Computed values

Task: estimate the rSCAN result for a nanosheet of CrPI (bilayer, 0° twist, P at the hollow site) (remark: doubtful).
Answer: vacuum work function 4.8 eV

Task: estimate the DFT (PBE) result for a nanosheet of GeSb2Se4 (180°-twisted bilayer with Se directly above non-interfacial Se) (remark: doubtful).
Answer: vacuum work function 5.6 eV

Q: What does rev-vdW-DF2 give for a nanosheet of ferrous bromide?
A: The vacuum work function is 5.4 eV.

Q: What does PBE+D3(BJ) give for a sheet of TiS2?
A: The vacuum work function is 5.7 eV.

Task: estimate the optB88-vdW result for a sheet of MoSTe (two layers, turned 180°, S over Te) (remark: doubtful).
Answer: vacuum work function 3.6 eV

Task: estimate the DFT-LDA result for a nanosheet of GeBiSbS4 (180°-twisted bilayer with S directly above non-interfacial S) (remark: doubtful).
Answer: vacuum work function 6.3 eV

Task: estimate the DFT-LDA result for a nanosheet of GeBiSbTe4 (parallel-stacked bilayer, Te on top of Te) (remark: doubtful).
Answer: vacuum work function 5.4 eV

Q: What does r2SCAN meta-GGA give for a sheet of TaS2?
A: The vacuum work function is 6.0 eV.

Q: What does r²SCAN+rVV10 give for a nanosheet of chromium diselenide (parallel-stacked bilayer with Se directly above non-interfacial Se)?
A: The vacuum work function is 6.1 eV.

Q: What does r²SCAN+rVV10 give for a nanosheet of ScGe2SbS5 (180°-twisted bilayer with S directly above non-interfacial S) (remark: doubtful)?
A: The vacuum work function is 6.5 eV.

Task: estimate the rSCAN result for a nanosheet of CdSiSeTe2 (bilayer, 180° twist, Te on top of Te) (remark: doubtful).
Answer: vacuum work function 4.7 eV

Q: What does rev-vdW-DF2 give for a nanosheet of GeSb2S4 (parallel-stacked bilayer, S on top of Sb) (remark: doubtful)?
A: The vacuum work function is 4.9 eV.

Task: estimate the PBE+D3(BJ) result for a nanosheet of GaCBr (parallel-stacked bilayer, Br on top of Br).
Answer: vacuum work function 5.5 eV

Q: What does DFT-LDA give for a sheet of SiTe2?
A: The vacuum work function is 4.9 eV.

Task: estimate the DFT-LDA result for a nanosheet of In2GaSe4 (bilayer, one layer rotated by 180°, Se directly above In) (remark: doubtful).
Answer: vacuum work function 4.5 eV

Q: What does rev-vdW-DF2 give for a sheet of C (two layers, parallel, C over a hollow) (remark: doubtful)?
A: The vacuum work function is 4.5 eV.